Computed values

TASK run on gallium aluminum phosphide Ga4AlP5 (#119), at 1.5 GPa (remark: doubtful) finished: refractive index at 193 nm = 2.222
LAK run on intermetallic Ag2Al (#62) finished: N(E) within ~0.4 eV of E_F = 0.240 states/eV per atom
r2SCAN+rVV10 run on Ge2PbSi5 (#25), at 6 GPa (remark: doubtful) finished: optical constant k at λ = 589 nm = 0.419
DFT-PBEsol run on intermetallic Ti3Pt4Bi4 (#121), -2% biaxial strain in the (100) plane finished: theoretical E_g = 0.24 eV
mBJ run on yttrium gallium nitride Y5Ga3N8 (#21) finished: directional harmonic mean hole mass ⟨1/m_h*⟩⁻¹ = 0.533 m_0, median optical transition energy = 6.444 eV
PET-MAD-S 1.6 (machine-learned potential) run on intermetallic TaW2Re4 (#107) finished: formation energy from the elements = 0.02 eV per atom
DFT-HSE06 run on intermetallic Au2Ag6Bi (#71), +0.75% shear strain between [100] and [001] finished: theoretical E_g = 0.00 eV
DFT-PBEsol run on Zr2W2N3 (C2/m), -1.6% uniaxial strain along [100] finished: mean atomic volume = 12.1 Å3/atom
PET-OMat-S (machine-learned potential) run on Ge2NiSi2Zr3 (#25), at 20 GPa finished: mean atomic volume = 15.2 Å3/atom
DFT-PBEsol run on In4SbSe3 (#139), +1% biaxial strain in the (001) plane finished: mean atomic volume = 25.5 Å3/atom
DFT-PBEsol run on cesium mercury thallium telluride CsHg2TlTe4 (#23) finished: CBM effective mass = 0.28 m_0
LAK run on xenon (#69) finished: median optical transition energy = 10.60 eV
DFT-PBEsol run on caesium manganese bromide (#194), -2% biaxial strain in the (0001) plane (remark: not the ground state) finished: maximum spin magnetic moment on a single atom = 4.367 μ_B, magnetocrystalline anisotropy per atom (positive favours an easy axis over an easy plane) = -0.028 meV per atom, magnetocrystalline anisotropy energy per unit volume (positive values favor an easy axis) = -0.147 MJ/m³, orbital part of the moment on the most strongly magnetic element = 0.012 μ_B, E_strain = 3.264 meV per atom, average in-plane stress (tensile positive) = -0.820 GPa [measured: unstrained CsMnBr3 (CsNiCl3 type, P63/mmc): ordered moment = 3.5 μB (for Mn, 4.5 K)]
DFT-HSE06 run on HfTiO4 (P-421m), +1.6% biaxial strain in the (001) plane, other dimensions held finished: theoretical smallest direct gap = 4.051 eV
r2SCAN+D3(BJ) run on Hg4Mg2SSe5 (#156), -3% biaxial strain in the (0001) plane finished: theoretical E_g = 0.00 eV
r2SCAN-L run on intermetallic FePt6Ag (#123) finished: magnetization M = 0.55 μB/atom
DFT (LDA) run on intermetallic Ti2Ag5 (#139) finished: formation energy from the elements = -0.05 eV per atom
rMS-RPBEl run on uranium platinum boride UPt4B (#191), +1% biaxial strain in the (11-20) plane (remark: doubtful: the cells may be in different spin or electronic states, so their differences needn't come from the stated change) finished: N(E) within ~0.4 eV of E_F = 0.920 states/eV per atom, spin polarisation of the electronic states near the Fermi level = 64.01 %, maximum spin magnetic moment on a single atom = 2.199 μ_B
PET-MAD-S 1.6 (machine-learned potential) run on Br5ClHfK2 (#107) finished: formation energy from the elements = -2.00 eV per atom
DFT-HSE06 run on C2PbSeTi4 (#187) finished: N(E) within ~0.2 eV of E_F = 0.387 states/eV per atom
PBEsol+DMFT run on intermetallic Ru4Ag2CuNi5 (#8), Cm order with 44% unlike pairs finished: largest long-lived d-shell local moment in the paramagnetic state = 0.555 μ_B, highest instantaneous on-site magnetic moment of the d electrons = 1.639 μ_B, m*/m_band = 1.668
B3PW91 run on Mg3S2Se (P63mc), at 2 GPa finished: theoretical E_g = 4.48 eV
DFT-PBEsol run on intermetallic MoRuCo (#38), -1% biaxial strain in the (001) plane finished: mean atomic volume = 12.7 Å3/atom
DFT-r2SCAN run on intermetallic Nb2Fe3Pt3 (#47) finished: crystal density = 13.63 g/cm3, average nearest-neighbour interatomic distance = 2.660 Å, a-axis length = 3.842 Å, unit-cell edge length b = 3.906 Å, c lattice constant = 7.622 Å, mean distance d_avg of the 12 nearest atoms from the Nb site = 2.727 Å